Task: estimate the r2SCAN+SOC result for a neutral vacancy on the In sublattice (V_In) (8-fold site) in Y3ScIn4 in No. 123 (32-atom cell).
Answer: average DOS within approximately ±0.4 eV of the Fermi level 0.623 states/eV per atom